Relaxed structures from a DFT study of HI adsorbed on Rh(111) precovered with 1.9 (Cp) per nm²

They can include metastable forms and reference structures, such as a clean host or a free molecule. Learned potentials proposed many of the starting structures, and made any amorphous part.

A slab (C15H16IRh100), relaxed in rev-vdW-DF2 with the first 50 atoms held:
132
Lattice="13.4753 0 0 -6.7377 11.67 0 0 0 22.5" pbc="T T F"
Rh 0 1.556 6
Rh 2.695 1.556 6
Rh 5.39 1.556 6
Rh 8.085 1.556 6
Rh 10.78 1.556 6
Rh -1.347 3.89 6
Rh 1.348 3.89 6
Rh 4.043 3.89 6
Rh 6.738 3.89 6
Rh 9.433 3.89 6
Rh -2.695 6.224 6
Rh 0 6.224 6
Rh 2.695 6.224 6
Rh 5.39 6.224 6
Rh 8.085 6.224 6
Rh -4.043 8.558 6
Rh -1.347 8.558 6
Rh 1.348 8.558 6
Rh 4.043 8.558 6
Rh 6.738 8.558 6
Rh -5.39 10.892 6
Rh -2.695 10.892 6
Rh 0 10.892 6
Rh 2.695 10.892 6
Rh 5.39 10.892 6
Rh 1.348 0.778 8.2
Rh 4.043 0.778 8.2
Rh 6.738 0.778 8.2
Rh 9.433 0.778 8.2
Rh 12.128 0.778 8.2
Rh 0 3.112 8.2
Rh 2.695 3.112 8.2
Rh 5.39 3.112 8.2
Rh 8.085 3.112 8.2
Rh 10.78 3.112 8.2
Rh -1.347 5.446 8.2
Rh 1.348 5.446 8.2
Rh 4.043 5.446 8.2
Rh 6.738 5.446 8.2
Rh 9.433 5.446 8.2
Rh -2.695 7.78 8.2
Rh 0 7.78 8.2
Rh 2.695 7.78 8.2
Rh 5.39 7.78 8.2
Rh 8.085 7.78 8.2
Rh -4.043 10.114 8.2
Rh -1.347 10.114 8.2
Rh 1.348 10.114 8.2
Rh 4.043 10.114 8.2
Rh 6.738 10.114 8.2
Rh 5.392 9.338 10.344
Rh 0.013 0.004 10.374
Rh 2.699 0.001 10.376
Rh 10.773 0 10.372
Rh -1.347 2.337 10.373
Rh 1.355 2.339 10.389
Rh 4.038 2.321 10.369
Rh 6.745 2.319 10.377
Rh 9.421 2.329 10.37
Rh -2.687 4.662 10.362
Rh 0.002 4.668 10.374
Rh 2.677 4.655 10.373
Rh 5.385 4.657 10.354
Rh 8.087 4.67 10.362
Rh -4.035 7.008 10.371
Rh -1.332 7.002 10.374
Rh 1.334 7.004 10.375
Rh 4.033 6.997 10.357
Rh 6.751 7 10.367
Rh 0 9.347 10.362
Rh -5.387 9.354 10.372
Rh -2.694 9.35 10.374
Rh 2.691 9.351 10.375
Rh -1.349 11.66 10.392
Rh 1.348 11.668 10.374
Rh -0.029 1.541 12.498
Rh 5.392 1.588 12.501
Rh 10.797 1.571 12.506
Rh 4.053 3.898 12.519
Rh 6.724 3.899 12.517
Rh 9.43 3.893 12.51
Rh -2.711 6.241 12.512
Rh 2.725 6.24 12.505
Rh 5.377 6.221 12.523
Rh -4.043 8.542 12.503
Rh 1.353 8.549 12.506
Rh 4.057 8.548 12.518
Rh -1.337 8.565 12.514
Rh 6.711 8.555 12.513
Rh 5.391 10.866 12.51
Rh 2.701 1.563 12.601
Rh -1.371 3.895 12.61
Rh 8.064 6.223 12.605
Rh 0.01 10.879 12.607
Rh 8.087 1.574 12.702
Rh 1.348 3.891 12.695
Rh -0.006 6.253 12.7
Rh -5.416 10.879 12.701
Rh -2.686 10.884 12.699
Rh 2.721 10.877 12.692
C 2.665 0.975 14.639
C -0.894 4.241 14.643
C 0.54 11.164 14.644
C 1.492 0.072 14.699
C 3.85 0.095 14.695
C 7.452 0.965 14.702
C 8.857 1.272 14.722
C 0.448 3.628 14.695
C 1.445 4.662 14.727
C -0.672 5.702 14.703
C 0.742 5.961 14.727
C -4.79 10.379 14.729
C -3.313 10.392 14.728
C 1.904 10.596 14.7
C 2.863 11.666 14.72
H 0.518 0.387 15.077
H 4.803 0.45 15.084
H 6.685 1.639 15.088
H 9.279 2.194 15.125
H 0.6 2.62 15.076
H 2.453 4.548 15.13
H -1.426 6.395 15.079
H 1.199 6.87 15.122
H -5.368 9.543 15.125
H -2.723 9.568 15.131
H 2.104 9.591 15.075
H 3.878 11.579 15.11
H 2.674 1.91 15.21
H -1.722 3.79 15.204
I 8.601 6.223 15.188
H -0.26 10.679 15.216
H 7.192 5.886 16.037

A slab (C15H16IRh100), relaxed in rev-vdW-DF2 with the first 50 atoms held:
132
Lattice="13.4753 0 0 -6.7377 11.67 0 0 0 22.5" pbc="T T F"
Rh 0 1.556 6
Rh 2.695 1.556 6
Rh 5.39 1.556 6
Rh 8.085 1.556 6
Rh 10.78 1.556 6
Rh -1.347 3.89 6
Rh 1.348 3.89 6
Rh 4.043 3.89 6
Rh 6.738 3.89 6
Rh 9.433 3.89 6
Rh -2.695 6.224 6
Rh 0 6.224 6
Rh 2.695 6.224 6
Rh 5.39 6.224 6
Rh 8.085 6.224 6
Rh -4.043 8.558 6
Rh -1.347 8.558 6
Rh 1.348 8.558 6
Rh 4.043 8.558 6
Rh 6.738 8.558 6
Rh -5.39 10.892 6
Rh -2.695 10.892 6
Rh 0 10.892 6
Rh 2.695 10.892 6
Rh 5.39 10.892 6
Rh 1.348 0.778 8.2
Rh 4.043 0.778 8.2
Rh 6.738 0.778 8.2
Rh 9.433 0.778 8.2
Rh 12.128 0.778 8.2
Rh 0 3.112 8.2
Rh 2.695 3.112 8.2
Rh 5.39 3.112 8.2
Rh 8.085 3.112 8.2
Rh 10.78 3.112 8.2
Rh -1.347 5.446 8.2
Rh 1.348 5.446 8.2
Rh 4.043 5.446 8.2
Rh 6.738 5.446 8.2
Rh 9.433 5.446 8.2
Rh -2.695 7.78 8.2
Rh 0 7.78 8.2
Rh 2.695 7.78 8.2
Rh 5.39 7.78 8.2
Rh 8.085 7.78 8.2
Rh -4.043 10.114 8.2
Rh -1.347 10.114 8.2
Rh 1.348 10.114 8.2
Rh 4.043 10.114 8.2
Rh 6.738 10.114 8.2
Rh 2.691 9.344 10.347
Rh 2.703 0 10.366
Rh 8.079 0.006 10.369
Rh 10.782 0.013 10.375
Rh 1.346 2.346 10.376
Rh 4.044 2.346 10.373
Rh 6.745 2.329 10.361
Rh 9.434 2.335 10.372
Rh 12.115 2.33 10.367
Rh 0.005 4.656 10.378
Rh 2.697 4.665 10.372
Rh 5.385 4.661 10.383
Rh 8.101 4.666 10.375
Rh 10.77 4.67 10.38
Rh -4.041 7.016 10.37
Rh -1.345 7.008 10.378
Rh 1.353 6.995 10.358
Rh 4.038 6.995 10.364
Rh 6.735 6.998 10.366
Rh -2.693 9.332 10.371
Rh -0.011 9.327 10.38
Rh 5.389 9.331 10.365
Rh 8.087 9.319 10.398
Rh -6.73 11.669 10.356
Rh -1.351 11.668 10.363
Rh -0.005 1.539 12.514
Rh 2.694 1.532 12.506
Rh 5.402 1.551 12.514
Rh -1.334 3.895 12.504
Rh 6.731 3.893 12.509
Rh -2.697 6.212 12.506
Rh -0.006 6.231 12.503
Rh 5.407 6.221 12.508
Rh 8.085 6.222 12.514
Rh 1.366 8.553 12.515
Rh 4.017 8.566 12.534
Rh -5.41 10.917 12.509
Rh 0.022 10.902 12.513
Rh 2.697 10.86 12.509
Rh 5.396 10.9 12.519
Rh 8.071 1.542 12.606
Rh 2.695 6.238 12.605
Rh 6.736 8.554 12.597
Rh -2.685 10.914 12.599
Rh 10.788 1.539 12.698
Rh 1.331 3.882 12.702
Rh 4.059 3.885 12.698
Rh 9.428 3.903 12.708
Rh -4.042 8.563 12.7
Rh -1.322 8.555 12.699
C 8.571 1.823 14.642
C 2.697 5.662 14.643
C -2.642 10.352 14.635
C 9.932 1.248 14.701
C 10.893 2.316 14.734
C 8.746 3.289 14.704
C 1.957 3.405 14.731
C 3.435 3.405 14.729
C 10.151 3.595 14.736
C 1.517 4.773 14.702
C 3.877 4.772 14.701
C -3.425 8.111 14.735
C -1.948 8.083 14.734
C -1.478 9.441 14.697
C -3.837 9.488 14.695
H 10.125 0.238 15.069
H 11.903 2.224 15.135
H 1.378 2.572 15.133
H 4.019 2.575 15.131
H 7.965 3.955 15.077
H 10.577 4.513 15.144
H 0.55 5.113 15.077
H 4.845 5.113 15.074
H -1.379 7.244 15.138
H -4.025 7.295 15.145
I 5.797 8.481 15.092
H -0.503 9.761 15.069
H -4.797 9.857 15.059
H 7.751 1.345 15.191
H 2.697 6.61 15.193
H -2.624 11.299 15.186
H 7.1 8.2 16.17

A slab (C15H16IRh100), relaxed in rev-vdW-DF2 with the first 50 atoms held:
132
Lattice="13.4753 0 0 -6.7377 11.67 0 0 0 22.5" pbc="T T F"
Rh 0 1.556 6
Rh 2.695 1.556 6
Rh 5.39 1.556 6
Rh 8.085 1.556 6
Rh 10.78 1.556 6
Rh -1.347 3.89 6
Rh 1.348 3.89 6
Rh 4.043 3.89 6
Rh 6.738 3.89 6
Rh 9.433 3.89 6
Rh -2.695 6.224 6
Rh 0 6.224 6
Rh 2.695 6.224 6
Rh 5.39 6.224 6
Rh 8.085 6.224 6
Rh -4.043 8.558 6
Rh -1.347 8.558 6
Rh 1.348 8.558 6
Rh 4.043 8.558 6
Rh 6.738 8.558 6
Rh -5.39 10.892 6
Rh -2.695 10.892 6
Rh 0 10.892 6
Rh 2.695 10.892 6
Rh 5.39 10.892 6
Rh 1.348 0.778 8.2
Rh 4.043 0.778 8.2
Rh 6.738 0.778 8.2
Rh 9.433 0.778 8.2
Rh 12.128 0.778 8.2
Rh 0 3.112 8.2
Rh 2.695 3.112 8.2
Rh 5.39 3.112 8.2
Rh 8.085 3.112 8.2
Rh 10.78 3.112 8.2
Rh -1.347 5.446 8.2
Rh 1.348 5.446 8.2
Rh 4.043 5.446 8.2
Rh 6.738 5.446 8.2
Rh 9.433 5.446 8.2
Rh -2.695 7.78 8.2
Rh 0 7.78 8.2
Rh 2.695 7.78 8.2
Rh 5.39 7.78 8.2
Rh 8.085 7.78 8.2
Rh -4.043 10.114 8.2
Rh -1.347 10.114 8.2
Rh 1.348 10.114 8.2
Rh 4.043 10.114 8.2
Rh 6.738 10.114 8.2
Rh 10.781 4.664 10.348
Rh 5.389 9.333 10.345
Rh 2.696 0.001 10.376
Rh -1.346 2.33 10.361
Rh 1.358 2.346 10.396
Rh 4.037 2.322 10.37
Rh 6.742 2.318 10.377
Rh 9.415 2.326 10.371
Rh 0.011 4.675 10.379
Rh 2.685 4.67 10.372
Rh 5.383 4.658 10.355
Rh 8.082 4.672 10.36
Rh -4.038 7.012 10.367
Rh -1.33 7.003 10.38
Rh 1.344 7.004 10.374
Rh 4.035 7.001 10.363
Rh 6.745 7 10.369
Rh -2.695 9.348 10.374
Rh -0.002 9.347 10.364
Rh 2.687 9.347 10.375
Rh -5.388 9.351 10.37
Rh -6.724 11.668 10.37
Rh -1.352 11.658 10.393
Rh 1.344 11.667 10.375
Rh 4.031 11.664 10.369
Rh -0.035 1.555 12.505
Rh 5.39 1.582 12.502
Rh 10.8 1.57 12.504
Rh -1.385 3.876 12.512
Rh 4.067 3.89 12.515
Rh 6.726 3.897 12.515
Rh 9.431 3.897 12.511
Rh -2.7 6.223 12.519
Rh 5.379 6.222 12.519
Rh -4.046 8.539 12.504
Rh -1.35 8.556 12.516
Rh 1.348 8.56 12.502
Rh 4.055 8.552 12.514
Rh 6.71 8.555 12.514
Rh 5.387 10.87 12.508
Rh 2.692 1.556 12.602
Rh 2.707 6.237 12.585
Rh 8.066 6.221 12.603
Rh 0.002 10.876 12.611
Rh 8.085 1.574 12.7
Rh 1.345 3.88 12.693
Rh -0.031 6.235 12.708
Rh -5.425 10.877 12.691
Rh -2.694 10.881 12.706
Rh 2.716 10.877 12.695
C 2.632 0.969 14.639
C 2.19 6.017 14.63
C 0.536 11.165 14.646
C 9.595 0.009 14.72
C 1.454 0.075 14.691
C 3.813 0.083 14.701
C 7.443 0.967 14.702
C 8.845 1.282 14.722
C 0.682 4.185 14.731
C 2.071 4.55 14.687
C -0.108 5.434 14.735
C 0.809 6.54 14.701
C -4.837 10.379 14.723
C -3.36 10.382 14.729
C 1.904 10.603 14.702
H 2.894 3.925 15.035
H 0.482 0.407 15.06
H 4.765 0.43 15.1
H 6.671 1.639 15.083
H 9.266 2.207 15.119
H -1.119 5.483 15.14
H 0.575 7.537 15.08
H -5.42 9.546 15.116
H -2.778 9.552 15.134
H 2.112 9.603 15.085
H 3.873 11.598 15.11
H 2.628 1.893 15.226
H 0.295 3.254 15.15
I 8.671 6.227 15.169
H 3.004 6.522 15.162
H -0.261 10.681 15.222
H 7.248 5.993 16.038

A slab (C15H16IRh100), relaxed in rev-vdW-DF2 with the first 50 atoms held:
132
Lattice="13.4753 0 0 -6.7377 11.67 0 0 0 22.5" pbc="T T F"
Rh 0 1.556 6
Rh 2.695 1.556 6
Rh 5.39 1.556 6
Rh 8.085 1.556 6
Rh 10.78 1.556 6
Rh -1.347 3.89 6
Rh 1.348 3.89 6
Rh 4.043 3.89 6
Rh 6.738 3.89 6
Rh 9.433 3.89 6
Rh -2.695 6.224 6
Rh 0 6.224 6
Rh 2.695 6.224 6
Rh 5.39 6.224 6
Rh 8.085 6.224 6
Rh -4.043 8.558 6
Rh -1.347 8.558 6
Rh 1.348 8.558 6
Rh 4.043 8.558 6
Rh 6.738 8.558 6
Rh -5.39 10.892 6
Rh -2.695 10.892 6
Rh 0 10.892 6
Rh 2.695 10.892 6
Rh 5.39 10.892 6
Rh 1.348 0.778 8.2
Rh 4.043 0.778 8.2
Rh 6.738 0.778 8.2
Rh 9.433 0.778 8.2
Rh 12.128 0.778 8.2
Rh 0 3.112 8.2
Rh 2.695 3.112 8.2
Rh 5.39 3.112 8.2
Rh 8.085 3.112 8.2
Rh 10.78 3.112 8.2
Rh -1.347 5.446 8.2
Rh 1.348 5.446 8.2
Rh 4.043 5.446 8.2
Rh 6.738 5.446 8.2
Rh 9.433 5.446 8.2
Rh -2.695 7.78 8.2
Rh 0 7.78 8.2
Rh 2.695 7.78 8.2
Rh 5.39 7.78 8.2
Rh 8.085 7.78 8.2
Rh -4.043 10.114 8.2
Rh -1.347 10.114 8.2
Rh 1.348 10.114 8.2
Rh 4.043 10.114 8.2
Rh 6.738 10.114 8.2
Rh 10.781 0.004 10.344
Rh 1.346 6.996 10.348
Rh 0 0.013 10.377
Rh 2.695 0.013 10.362
Rh 5.384 0.018 10.374
Rh 8.084 0.017 10.372
Rh -1.337 2.331 10.369
Rh 1.349 2.334 10.375
Rh 4.047 2.324 10.394
Rh 6.739 2.335 10.377
Rh 9.422 2.338 10.377
Rh -2.695 4.675 10.385
Rh 0.013 4.657 10.367
Rh 2.691 4.656 10.383
Rh 5.395 4.655 10.363
Rh 8.081 4.671 10.381
Rh -4.042 7 10.373
Rh -1.362 6.991 10.373
Rh 4.05 6.992 10.368
Rh 6.75 6.995 10.361
Rh -5.377 9.335 10.376
Rh -2.708 9.338 10.375
Rh -0.006 9.342 10.36
Rh 2.709 9.332 10.368
Rh 5.396 9.331 10.37
Rh 10.779 1.529 12.513
Rh -1.357 3.898 12.503
Rh 4.043 3.922 12.502
Rh 9.461 3.875 12.501
Rh 0.018 6.24 12.509
Rh 2.68 6.235 12.526
Rh 5.395 6.216 12.524
Rh -1.319 8.575 12.506
Rh 1.337 8.559 12.517
Rh 6.724 8.573 12.502
Rh -5.396 10.879 12.508
Rh -2.705 10.901 12.516
Rh 0 10.861 12.505
Rh 2.703 10.888 12.512
Rh 5.373 10.895 12.517
Rh 2.686 1.543 12.602
Rh 6.736 3.903 12.607
Rh 8.074 6.233 12.606
Rh 4.035 8.569 12.607
Rh -0.024 1.539 12.7
Rh 5.385 1.547 12.701
Rh 8.109 1.546 12.694
Rh 1.348 3.909 12.705
Rh -2.682 6.218 12.699
Rh -4.041 8.584 12.698
C 2.168 1.831 14.642
C 6.784 3.308 14.641
C 8.575 6.536 14.643
C 7.504 1.044 14.724
C 6.027 1.057 14.728
C 0.806 1.257 14.7
C -0.157 2.323 14.727
C 5.6 2.429 14.7
C 7.958 2.409 14.695
C 1.986 3.301 14.702
C 0.581 3.602 14.728
C 9.933 5.949 14.701
C -2.571 7.01 14.725
C 8.765 8.001 14.7
C -3.304 8.294 14.724
H 0.614 0.249 15.072
H 5.44 0.23 15.132
H 8.082 0.205 15.114
H -1.171 2.231 15.12
H 8.93 2.732 15.072
H 4.647 2.782 15.091
H 2.751 3.979 15.088
H 0.156 4.523 15.131
H 10.121 4.944 15.084
H -1.561 6.92 15.127
I 4.265 7.898 15.149
H 7.989 8.672 15.074
H -2.867 9.211 15.122
H 2.969 1.351 15.215
H 6.781 4.241 15.215
H 7.757 6.085 15.213
H 4.045 9.288 16.084

A slab (C15H15Rh100), relaxed in rev-vdW-DF2 with the first 50 atoms held:
130
Lattice="13.4753 0 0 -6.7377 11.67 0 0 0 22.5" pbc="T T F"
Rh 0 1.556 6
Rh 2.695 1.556 6
Rh 5.39 1.556 6
Rh 8.085 1.556 6
Rh 10.78 1.556 6
Rh -1.347 3.89 6
Rh 1.348 3.89 6
Rh 4.043 3.89 6
Rh 6.738 3.89 6
Rh 9.433 3.89 6
Rh -2.695 6.224 6
Rh 0 6.224 6
Rh 2.695 6.224 6
Rh 5.39 6.224 6
Rh 8.085 6.224 6
Rh -4.043 8.558 6
Rh -1.347 8.558 6
Rh 1.348 8.558 6
Rh 4.043 8.558 6
Rh 6.738 8.558 6
Rh -5.39 10.892 6
Rh -2.695 10.892 6
Rh 0 10.892 6
Rh 2.695 10.892 6
Rh 5.39 10.892 6
Rh 1.348 0.778 8.2
Rh 4.043 0.778 8.2
Rh 6.738 0.778 8.2
Rh 9.433 0.778 8.2
Rh 12.128 0.778 8.2
Rh 0 3.112 8.2
Rh 2.695 3.112 8.2
Rh 5.39 3.112 8.2
Rh 8.085 3.112 8.2
Rh 10.78 3.112 8.2
Rh -1.347 5.446 8.2
Rh 1.348 5.446 8.2
Rh 4.043 5.446 8.2
Rh 6.738 5.446 8.2
Rh 9.433 5.446 8.2
Rh -2.695 7.78 8.2
Rh 0 7.78 8.2
Rh 2.695 7.78 8.2
Rh 5.39 7.78 8.2
Rh 8.085 7.78 8.2
Rh -4.043 10.114 8.2
Rh -1.347 10.114 8.2
Rh 1.348 10.114 8.2
Rh 4.043 10.114 8.2
Rh 6.738 10.114 8.2
Rh 10.781 0.005 10.346
Rh 0.002 0.015 10.377
Rh 2.695 0.012 10.363
Rh 5.385 0.017 10.375
Rh 8.081 0.019 10.371
Rh -1.337 2.332 10.37
Rh 1.349 2.334 10.376
Rh 4.047 2.324 10.395
Rh 6.739 2.336 10.377
Rh 9.423 2.339 10.378
Rh -2.695 4.675 10.386
Rh 0.012 4.657 10.368
Rh 2.69 4.653 10.383
Rh 5.395 4.653 10.366
Rh 8.081 4.671 10.383
Rh -4.042 7 10.375
Rh -1.361 6.99 10.374
Rh 1.345 6.995 10.35
Rh 4.049 6.992 10.359
Rh 6.751 6.993 10.363
Rh -5.373 9.338 10.377
Rh -2.707 9.337 10.376
Rh -0.01 9.342 10.363
Rh 2.696 9.339 10.35
Rh 5.403 9.333 10.358
Rh 10.78 1.525 12.512
Rh -1.355 3.897 12.505
Rh 4.044 3.928 12.503
Rh 9.461 3.873 12.503
Rh 0.022 6.241 12.511
Rh 5.387 6.234 12.523
Rh 2.695 6.25 12.527
Rh -1.317 8.573 12.509
Rh 1.355 8.559 12.522
Rh 4.038 8.557 12.526
Rh 6.704 8.569 12.51
Rh -5.399 10.875 12.509
Rh -2.706 10.899 12.518
Rh 0.003 10.858 12.507
Rh 2.709 10.873 12.514
Rh 5.369 10.877 12.521
Rh 2.686 1.542 12.603
Rh 6.736 3.903 12.611
Rh 8.073 6.233 12.608
Rh -0.024 1.536 12.697
Rh 5.386 1.546 12.7
Rh 8.111 1.543 12.692
Rh 1.35 3.911 12.703
Rh -2.681 6.219 12.699
Rh -4.044 8.582 12.696
C 2.166 1.83 14.641
C 6.785 3.302 14.643
C 8.583 6.53 14.644
C 6.032 1.049 14.727
C 7.509 1.039 14.723
C 0.804 1.256 14.698
C -0.159 2.323 14.725
C 5.602 2.42 14.701
C 7.96 2.404 14.696
C 1.985 3.3 14.702
C 0.58 3.601 14.727
C 9.945 5.951 14.701
C -2.567 7.019 14.724
C 8.763 7.995 14.701
C -3.308 8.297 14.724
H 0.611 0.249 15.073
H 5.447 0.221 15.13
H 8.089 0.202 15.114
H -1.172 2.229 15.119
H 8.932 2.728 15.072
H 4.65 2.772 15.094
H 2.749 3.978 15.088
H 0.155 4.522 15.13
H 10.139 4.949 15.087
H -1.556 6.936 15.125
H 7.982 8.661 15.073
H -2.878 9.218 15.122
H 2.967 1.349 15.214
H 6.78 4.234 15.217
H 7.767 6.072 15.212
